First-principles data

formula & space group & case & functional & remark & result \\
\hline
TiWO5 & Pm & - & RPBE & doubtful: it includes the strain energy of another functional's geometry & E_f -2.27 eV per atom \\
Cu3Cd3P4 & P-42m & P = 8 GPa & PBE & - & ΔV/V0 -8.676 % \\
Y2Fe3Ge5 & Ibam & - & PBE & - & atomic volume 16.5 Å3/atom \\
CrFeNaF6 & P1 & - & r²SCAN & - & net magnetization 0.48 μB per atom \\